Calculated properties

* NbNi4(001) surface (space group Imma, no. 74), 18.3 Å slab: DFT-PBEsol electron work function 4.89 eV
* HfTiZnGa (space group I-4m2), (100) surface, 8.2 Å film: DFT-PBEsol electron work function 4.04 eV
* Ba2GaSe(001) surface (space group Cmcm, no. 63), 9.1 Å slab: vdW-DF-cx electron work function 1.45 eV
* MgIrZn (space group I4mm), (110) surface, 17.8 Å film: DFT-r2SCAN electron work function 4.39 eV
* VPt4Pd2(110) surface (space group C2/m, no. 12), 10.5 Å slab: DFT-PBEsol electron work function 5.19 eV
* Li2IrSi3(10-10) surface (space group P63/mmc, no. 194), 12.9 Å slab: DFT-PBEsol electron work function 3.82 eV
* V5Mo4(110) surface (space group I4/mmm, no. 139), 19.3 Å slab: DFT-HSE06 electron work function 4.81 eV
* BaAgSb(100) surface (space group I41md, no. 109), 9.4 Å slab: GAM electron work function 2.99 eV
* YScAu2Ga2(11-20) surface (space group P-3m1, no. 164), 8.8 Å slab: optB86b-vdW electron work function 4.45 eV
* Ta2Se (space group P4/nmm), sheet, 2 layers: DFT (LDA) electron work function 3.94 eV
* Rh3BSn (space group P4/mbm), (101) surface, 10.2 Å film: BEEF-vdW electron work function 4.60 eV
* MgTi5(11-20) surface (space group P-6m2, no. 187), 4.4 Å slab: HISS electron work function 3.23 eV